Task: estimate the rev-vdW-DF2 result for an ordered monolayer of the phosphonic acid C4H11O3P (R-PO(OH)2 → RPO3* + H2, R = butyl) on adsorbate-free Cu(100) surface (3.94 molecules per square nanometre, with 1 in the computational cell) (remark: this kind of calculation missed its lab check).
Answer: adlayer thickness from the outermost atom of the uncoated surface to that of the adsorbates, disregarding hydrogen 6.4 Å